{"formula": "Y2Rh3Zn", "sg": "P63/mmc", "xc": "r²SCAN", "reflectance (λ = 450 nm) [%]": 57, "reflectance (λ = 550 nm) [%]": 55, "reflectance (λ = 633 nm) [%]": 58, "reflectance (λ = 650 nm) [%]": 58}
{"formula": "HfPd9Sb2", "sg": "P4/mmm", "xc": "r²SCAN", "reflectance (λ = 450 nm) [%]": 56, "reflectance (λ = 550 nm) [%]": 61, "reflectance (λ = 633 nm) [%]": 58, "reflectance (λ = 650 nm) [%]": 57}